{"compound": "Ga2S2Te", "space_group": "I41md", "system": "Ca substituting for Ga, 6.25% Ca", "method": "B3LYP", "total spin magnetic moment of the cell [Bohr magnetons]": 1, "largest local magnetic moment (spin contribution) [Bohr magnetons]": 0.542}